DFT results

niobium(II) oxide (NbO) in Pm-3m, cubic, -1% uniaxial strain along [111]
functional: DFT-HSE06
average DOS within approximately ±0.2 eV of the Fermi level: 0.234 states/eV per atom
strain-induced change in total energy: 1.417 meV per atom
stress along the uniaxial loading direction (positive for tension): -3.631 GPa